Calculated properties

At the DFT-PBE level, ZrC (Fm3̄m, cubic) (in the TiC lattice) shows a mean NN distance of 2.166 Å and an average distance from the Zr site to its 6 nearest neighbors of 2.166 Å.

At the SevenNet-0 (machine-learned potential) level, ZrYS₂ (R3̄m, rhombohedral) (under 6 GPa pressure) (remark: doubtful: it relaxed to a cell whose proportions differ from the given one's by over 8%) shows a volume per atom of 18.6 Å³ per atom.

At the DFT (LDA) level, CuCoW (P3₁12, trigonal) shows a volume per atom of 12.0 Å³ per atom.

According to PET-MAD-S 1.6 (machine-learned potential), Pt₆Si₅ (P2₁/m, monoclinic) (-3% strain applied along the [010] axis) has a volume per atom of 15.3 Å³ per atom.

According to PBE+D3(BJ), GaB₃N₂As₂ (Cm, monoclinic) (in the GaB₃N₂P₂ lattice) has a DOS near EF (about ±0.2 eV) of 0.121 states/eV per atom.

At the rSCAN level, Cu3Sn (P63/mmc) (remark: doubtful) shows a DOS near EF (about ±0.2 eV) of 0.279 states/eV per atom.

At the DFT-PBE level, ordered PbS₀.₅Se₀.₅ (R3̄m, rhombohedral) ((0001) plane strained biaxially by +0.5%) (remark: without LO-TO splitting) shows a maximum zone-center phonon frequency (no LO-TO splitting) of 183 1/cm.

At the DFT-PBE level, Ca₂BaSb₂ (Cmc2₁, orthorhombic) shows a volume per atom of 36.9 Å³ per atom.